At the DFT (r2SCAN) level, the Y10In3Sn3(10-11) surface [#189] (terminated by half a plane of YIn over Y) shows a vacuum work function of 3.24 eV. At the DFT (r2SCAN) level, the ZrRuIrGa(111) surface [#216] (terminated by Zr over Ir) shows a vacuum work function of 2.94 eV. At the DFT (r2SCAN) level, the Sr3Pt2O6(001) surface [#15] (terminated by Sr over O) shows a vacuum work function of 3.51 eV. At the DFT (r2SCAN) level, the TiFeSi(102) surface [#38] (terminated by 2 Si over 2 Ti) shows a vacuum work function of 4.56 eV. At the DFT (r2SCAN) level, the Ba2MgIn6(10-11) surface [#164] (terminated by half a plane of Mg over 2 In) shows a vacuum work function of 3.81 eV. At the DFT (r2SCAN) level, the BaIrIn4(101) surface [#51] (terminated by half a plane of In over Ba) shows a vacuum work function of 3.32 eV. At the DFT (r2SCAN) level, the AgIrSbO6(10-10) surface [#163] (terminated by Sb (out of IrSb) over half a plane of O, half a plane of O, Ir (out of IrSb) and Ag2O4) shows a vacuum work function of 5.64 eV. According to DFT (r2SCAN), the (001) surface of Sc3P [Pnma] (ending in 3 Sc over P) has a vacuum work function of 2.96 eV. At the DFT (r2SCAN) level, the Rh2WO6(001) surface [#136] (terminated by Rh over 2 O) shows a vacuum work function of 4.29 eV. According to DFT (r2SCAN), the brownmillerite-type Ca2MnGaO5(110) surface [#46] (terminated by half a plane of Mn over CaO) has a vacuum work function of 3.29 eV. At the DFT (r2SCAN) level, the C40 vanadium disilicide(10-11) surface [#180] (terminated by half a plane of Si over Si) shows a vacuum work function of 4.72 eV. When VSi2 (P6222) is measured, the work function is 3.2 eV (298 K). At the DFT (r2SCAN) level, the CeMg2Si2-type BaPd2As2(101) surface (terminated by Pd over As) shows a vacuum work function of 3.74 eV. According to r²SCAN+rVV10, the Hg2TeS(100) surface [#115] (terminated by HgS over HgTe) has a vacuum work function of 5.24 eV. According to DFT (r2SCAN), the FePd3Pt4(101) surface [#139] (terminated by Pt over Pd, Pt and Pd) has a vacuum work function of 5.16 eV. At the DFT (r2SCAN) level, the Sc6RhTe2(0001) surface [#189] (terminated by Sc3Rh over Sc3Te2) shows a vacuum work function of 3.36 eV. According to DFT (r2SCAN), the Co5Al4Si(001) surface [#123] (terminated by half a plane of Si over Co) has a vacuum work function of 4.71 eV.